First-principles data

We ran r2SCAN molecular dynamics on one impact of a neutral 25 eV Ar atom on amorphous SiO2 slab bearing 1.4 free OH groups per square nanometer (incident along the normal, aimed at a point 0.1 Å from the highest Si atom, on a line that passes 1.28 Å from O at the top and 1.96 Å from H 0.1 Å above the top, slab at 0 K) (remark: one trajectory, not a mean; a learned potential made the glass) and found that its greatest depth of the Ar (below the host's highest atom, negative above it) is -0.35 Å, its closest approach of the projectile to any H atom is 2.28 Å, its closest approach of the projectile to any O atom is 1.86 Å, its closest approach of the projectile to any Si atom is 1.59 Å, its greatest recoil energy of any of the slab's O atoms is 5.43 eV and its greatest recoil energy of any of the slab's Si atoms is 3.86 eV.
When the surface reaction Mo(NH3)(CO)3(ads) → Mo(NH3)(CO)2(ads) + CO(ads) on Mo/N-terminated β-Mo2N(001) is calculated with harmonic transition-state theory on r2SCAN+rVV10//rev-vdW-DF2 (remark: the same calculation in rev-vdW-DF2 missed its lab check on barriers; the surface itself rearranges; only an estimate, as no saddle converged), the log10 of the backward rate constant in s⁻¹ (300 °C, per site at unit coverages) is 5.7.
We ran r2SCAN+rVV10 on Lu-doped polar orthorhombic ZrO2 (Pca2₁) with Lu on 6.25% of cation sites and charge-compensating vacancies on 1.56% of O sites ((111)-oriented film at +2% biaxial strain, single Zr30Lu2O63 special quasirandom structure) (remark: not checked against measurements) and found that its mean static permittivity (at fixed strain) is 28.8, its static permittivity normal to the film (at fixed strain) is 27.8, its mean optical permittivity is 4.96, its static permittivity along the long axis a (at fixed strain) is 22.2, its static permittivity along b (at fixed strain) is 29.7 and its static permittivity along the polar axis c (at fixed strain) is 34.5.
When the gas-phase reaction TeH(OtBu) → TeH(OH) + Me2C=CH2 is calculated with ωB97M-V//PBE0-D3(BJ) (remark: not checked against measurements), the reaction enthalpy at 298 K is 66.4 kJ/mol, the Gibbs energy of reaction at 298 K and 1 bar is 14 kJ/mol, the Gibbs energy of reaction at 500 K and 1 bar is -22 kJ/mol and the Gibbs energy of reaction at 700 K and 1 bar is -57 kJ/mol.